{"compound": "BiSbTe3", "system": "sheet, +0.8% biaxial strain in its plane", "method": "PBEsol+D3(BJ)", "ionization potential [eV]": 5.0}
{"compound": "SnSe", "system": "two-dimensional structure, in-plane εxx = εyy = +2%", "method": "WC", "ionization potential [eV]": 4.6}
{"compound": "SnHgSeTe", "system": "two-dimensional structure, in-plane εxx = εyy = +1.5%", "method": "PBEsol", "remark": "doubtful", "ionization potential [eV]": 4.9}
{"compound": "Sb2Se3", "system": "two-dimensional structure", "method": "HSE06@PBE", "ionization potential [eV]": 5.5}
{"compound": "MoTe2", "system": "two-dimensional structure", "method": "LAK", "ionization potential [eV]": 4.9}
{"compound": "As4P3Br3", "system": "sheet", "method": "revTPSS", "remark": "doubtful", "ionization potential [eV]": 5.5}
{"compound": "Mn2AsPS6", "system": "two-dimensional structure", "method": "SCAN", "remark": "doubtful", "ionization potential [eV]": 5.6}
{"compound": "WSSe", "system": "two-dimensional structure", "method": "PW91", "remark": "doubtful", "ionization potential [eV]": 5.8}
{"compound": "WMoS4", "system": "two-dimensional structure, in-plane εxx = εyy = -1%", "method": "PBEsol", "ionization potential [eV]": 5.9}
{"compound": "NbReS3Se", "system": "sheet", "method": "r2SCAN", "remark": "doubtful", "ionization potential [eV]": 5.9}
{"compound": "GeSb2Te4", "system": "two-dimensional structure", "method": "HSE06@PBE", "remark": "doubtful", "ionization potential [eV]": 4.8}
{"compound": "W2SSe3", "system": "sheet, -0.8% uniaxial strain in its plane, at right angles to a shortest lattice vector", "method": "HSE06@PBE", "remark": "doubtful", "ionization potential [eV]": 5.5}
{"compound": "GeSb2S4", "system": "two-dimensional structure, in-plane εxx = εyy = -1%", "method": "r2SCAN", "remark": "doubtful", "ionization potential [eV]": 5.0}
{"compound": "ZrNCl", "system": "two-dimensional structure, in-plane εxx = εyy = +1.2%", "method": "revPBE", "ionization potential [eV]": 6.5}
{"compound": "ZrSn2S6", "system": "two-dimensional structure, keeping the TiSn2S6 lattice", "method": "LAK", "ionization potential [eV]": 7.0}
{"compound": "SnGeSe2", "system": "two-dimensional structure, in-plane εxx = εyy = +4.8%", "method": "PW91", "remark": "doubtful", "ionization potential [eV]": 5.3}
{"compound": "Al2SeS", "system": "two-dimensional structure, keeping the Ga2SeS lattice", "method": "r2SCAN", "ionization potential [eV]": 6.2}
{"compound": "HfZrN2Br2", "system": "two-dimensional structure, +3% in-plane uniaxial strain perpendicular to the shortest lattice vector", "method": "PBEsol", "ionization potential [eV]": 6.2}
{"compound": "In3Ga3Se4Te2", "system": "two-dimensional structure", "method": "r2SCAN", "ionization potential [eV]": 5.9}
{"compound": "PbSn3O4", "system": "two-dimensional structure", "method": "HSE06", "remark": "doubtful", "ionization potential [eV]": 5.9}
{"compound": "Al6Se5S", "system": "two-dimensional structure, in-plane εxx = εyy = +1%", "method": "LDA", "ionization potential [eV]": 6.0}
{"compound": "SnSSe", "system": "sheet", "method": "PBE", "ionization potential [eV]": 6.2}
{"compound": "InS", "system": "sheet, +3.2% uniaxial strain in its plane, at right angles to a shortest lattice vector", "method": "r2SCAN", "ionization potential [eV]": 6.5}
{"compound": "Hf3S5Te", "system": "two-dimensional structure", "method": "PBE", "ionization potential [eV]": 5.9}